DFT results

## BaNiP$_2$O$_8$ [P$\bar{3}$, trigonal]
r²SCAN+U results
energy separation between the two highest valence bands: 0.00 eV

## LaKSe$_4$ [P4/nbm, tetragonal]
r²SCAN+rVV10 results
energy separation between the two highest valence bands: 0.39 eV